First-principles data

Task: estimate the r2SCAN+U result for CrCd₂NaF₈ (Cmmm).
Answer: average Bader charge of Na 0.91 e, average Bader charge of Cd 1.53 e, average Bader charge of Cr 2.08 e and average Bader charge of F -0.76 e

Q: What does r2SCAN give for Fe₄MoHf (F4̄3m)?
A: The ε_2^inter(3 eV) is 18 and the ε_2^inter(5 eV) is 9.1.

Q: What does r2SCAN+rVV10 give for AlPS₄ (C2/m)?
A: The EFG V_zz (Al) is -2.03 ×10²¹ V/m², the EFG asymmetry parameter η at the Al site is 0.20, the Al NQCC (absolute value) is 7.19 MHz, the position of the highest-frequency peak in the aluminum NQR spectrum is 2.14 MHz, the EFG V_zz (P) is 2.19 ×10²¹ V/m² and the EFG asymmetry parameter η at the P site is 0.83.

Q: What does r2SCAN give for Cs2CrO4 (Pnma)?
A: The average Bader charge of Cs is 0.90 e, the average Bader charge of Cr is 2.15 e and the average Bader charge of O is -0.99 e.